Calculated properties

compound, space group, theory, computed energy band gap [eV], experiment
Li2BeSe2, P-4m2, HSE06 hybrid DFT, 3.0, -
Mo4 O49 P8 Zr8, P1, HSE06 hybrid DFT, 4.7, -
MnO₂ (manganese oxide), P3̄, r2SCAN+U, 1.0, "MnO2 (β, P42/mnm): band gap = 0.26 eV"
I1 O4 Ta2 Te1, Pm, r2SCAN meta-GGA, 0.3, -
Br1 Cl4 I1 Mo2, Amm2, r2SCAN+U+rVV10, 2.8, -
LiNb(BO3)2, R-3, HSE06 hybrid DFT, 5.1, -
RbPd2Br5, C2/c, HSE06 hybrid DFT, 1.6, -
CsAgAuSb, P3212, HSE06 hybrid DFT, 1.8, -
Ba2HfSnO6, I4/mmm, HSE06 hybrid DFT, 5.5, -
Rb₂PtH₄ (rubidium platinum hydride), I4/mmm, HSE06 hybrid DFT, 3.6, -
Rb2AgH3, P21/c, r2SCAN meta-GGA, 2.7, -
Li3Sc(BO3)2, P21/c, HSE06 hybrid DFT, 6.7, -
orthorhombic NaTaO₃, Pnma, HSE06 hybrid DFT, 4.2, "band gap = 4.1 eV (orthorhombic, direct)"
Si-III, -, HSE06 hybrid DFT, 0.0, "band gap = 0.03 eV (BC8, direct)"
H1 Mn2 O4, C2/m, r2SCAN+U, 1.2, -
CaAl2Te4, I422, r2SCAN+rVV10, 1.7, -